With DFT-PBEsol, we obtain for the bcc Mo(110) / CsCl-type IrAl(110) junction (listed from the bottom up, matched at 4:2 surface cells, strained by up to 2.6%, close-packed rows parallel) (remark: the same calculation in r2SCAN missed its lab check; an idealized interface) an adhesion work of IrAl atop Mo of 5.03 J/m².

With hybrid DFT (HSE06), we obtain for cation-codoped polar orthorhombic ZrO2 containing Ga (6.25% of cation sites) and Ta (6.25% of cation sites) (0 GPa, Zr28Ga2Ta2O64 quasirandom supercell, single configuration) (remark: not checked against measurements) an isotropic aggregate bulk modulus, (KV + KR)/2 of 180 GPa and a modulus of rigidity (Hill average) of 96 GPa.

Calculations on the gas-phase dissociative electron attachment e⁻ + ZrCl4(SMe2) → ZrCl3(SMe2) + Cl⁻ with PBE0-D3(BJ)//ωB97X-D3(BJ) (remark: not checked against measurements) yield a thermodynamic threshold (T = 0 K) of 1.14 eV.

With CCSD(T)//PBE0-D3(BJ), we obtain for the gas-phase reaction BEt3 + H2O → BEt2(OH) + C2H6 a ΔH_298K for the reaction of -134.9 kJ mol⁻¹.

Calculations on Al(CH3)2Cl + Si2H6 → AlH(CH3)Cl + CH3SiH2SiH3 (gas-phase ligand exchange) with PW6B95-D3(BJ)//ωB97X-D3(BJ) (remark: not checked against measurements) yield a 298 K reaction enthalpy of 9.5 kJ mol⁻¹.

Calculations on Ti-site Ag (Ag_Ti) in rutile (TiO2) (total spin moment of 0 μB in the -1 charge state and 1 μB in the -2 charge state, with a metastable structure in the -2 charge state) with hybrid DFT (HSE06) (remark: the spin is unsure; depends on the cell's size) yield a ΔQ (-1/-2) of 3.35 amu^½ Å and a largest shift in atomic position between the relaxed -1 and -2 charge states of 0.27 Å.

Calculations on the I2 stacking fault on (0001) in Ru in P63/mmc with DFT (r2SCAN) (remark: rough) yield an expansion normal to the fault plane of 0.08 Å.

Calculations on the reaction CHO2* + H2O → HCOOH + OH* at a full inhibitor layer of HCOOH (bound by HCOOH → CHO2* + ½ H2; 6.7 per nm²) on clean Cu(111) surface (cell footprint 1.48 nm², gas pressure set to 10 Pa) with transition-state theory on rev-vdW-DF2//r2SCAN+rVV10 (remark: r2SCAN+rVV10 missed its lab check on layers' densities and losses; includes a rearrangement of the surface) yield a log10 of the net turnover frequency in s⁻¹ at 150 °C, neglecting competing reactions of 2.9, a log10 of the net turnover frequency in s⁻¹ at 250 °C, neglecting competing reactions of 2.6, a log10 of the net turnover frequency in s⁻¹ at 350 °C, neglecting competing reactions of 2.3 and a log10 of the net turnover frequency in s⁻¹ at 450 °C, neglecting competing reactions of 2.1.

With r2SCAN+rVV10, we obtain for a surface Ti atom (bonded to 9 Si, and to N of the adsorbate; 2.1 Å below the adsorbate-free surface's top heavy atom) beside reacted NF3 (split into N (on Si and Ti), F (on Si) and 2 × F (on Ti)) on bare C54-phase TiSi2(001) (θ = 0.64 nm⁻²) (remark: the thin slab distorts; the surface is metastable, as it has a lower form; other products may be lower) a min. Ti-Si bond distance of 2.60 Å, a longest Ti–Si bond length of 2.77 Å and a distance from surface Ti to the bonded N atom of the adsorbate of 2.26 Å.

With rev-vdW-DF2, we obtain for the band of the bend of NH bonded to two Si (mixed with the wag of NH2 bonded to Si; the lower in wavenumber of 2 such; 9 modes per cell) on (0001)-oriented β-Si3N4 with 6.0 NH2 and 6.0 NH surface species per nm² (1.5 nm² supercell) (remark: not checked against measurements) an out-of-plane IR intensity per cell of 0.0 km/mol.

With r2SCAN+rVV10, we obtain for polar orthorhombic (Pca21) Hf0.5Zr0.5O2 with Er on 6.25% of the cation sites and compensating vacancies on 1.56% of the O sites ((111) film at +2% biaxial strain, one quasi-random Hf15Zr15Er2O63 cell) a crystal density of 8.085 g/cc and an effective polar vibrational mode frequency of 276 cm-1.

With binary-encounter-Bethe (BEB) theory on Hartree-Fock orbitals with an ωB97M-V threshold, we obtain for gaseous Pt(MeCp) (name: (methylcyclopentadienyl)platinum) (remark: not checked against measurements; Hartree-Fock's electronic state may differ from DFT's) a total electron ionization cross section at 8 eV of 0.150 Å², a total electron ionization cross section at 10 eV of 0.858 Å², a total electron ionization cross section at 12 eV of 2.25 Å², a total electron ionization cross section at 15 eV of 4.61 Å², a total electron ionization cross section at 20 eV of 8.97 Å² and a total electron ionization cross section at 30 eV of 15.1 Å².